C on Si's site near the interface of SiO2 on 4H-SiC(11-20), 2.0 Å into the amorphous SiO2 from interface 2, at a site bonded to 1 C + 3 O by HSE06 (remark: one site in one model; this method missed its lab check) → E_vert(+1 → 0) − EV in 4H-SiC 1.73 eV, E(q = 0, geometry of q = +1) − E(q = 0, relaxed geometry) 0.58 eV, E_vert(0 → +1) − EV in 4H-SiC 0.57 eV, E(q = +1, geometry of q = 0) − E(q = +1, relaxed geometry) 0.58 eV, ΔQ (+1/0) 1.4 amu^½ Å
Al2O3/4H-SiC(0001) interface with one nearby C atom replaced by Si, d = 0.5 Å into 4H-SiC at interface 2 (C face (000-1) facing Al2O3), bonds to 1 O + 3 Si by HSE06 (remark: one site in one model; not converged with the cell's size; this method missed its lab check) → E_vert(+1 → 0) − EV in 4H-SiC 1.04 eV, E(q = 0, geometry of q = +1) − E(q = 0, relaxed geometry) 0.50 eV, E_vert(0 → +1) − EV in 4H-SiC 0.14 eV, E(q = +1, geometry of q = 0) − E(q = +1, relaxed geometry) 0.39 eV, ΔQ (+1/0) 1.2 amu^½ Å